| Crystal | System | Functional | Remark | Molecular adsorption energy (negative if bound) [eV] |
|---|---|---|---|---|
| a-Si3N4 with 4.3 NH2/nm² and 4.3 NH/nm² | MoO2Cl2 adsorbed on a full inhibitor layer of benzotriazole (bound by benzotriazole + NH2* → C6H4N3* + NH3; 3.4 per nm²), less one molecule per cell,, simulation cell cross-section 1.16 nm² | optB88-vdW//r²SCAN+rVV10 | not checked against measurements; one patch of a glass that a learned potential made; the slab has a lower form | -1.28 |
| methylated amorphous SiO2 (a model of SiOCH), with 2.8 Si-CH3 and 1.4 OH per nm² | tricarbonyl(trimethylenemethane)ruthenium adsorbed on a full inhibitor layer of butanoic acid (bound by nPrCOOH + OH* → C4H7O2* + H2O; 0.7 per nm²), 1.45 nm² cell | ωB97M-V//r²SCAN+rVV10 | not checked against measurements; one patch of a glass that a learned potential made; the slab may have a lower form | -0.59 |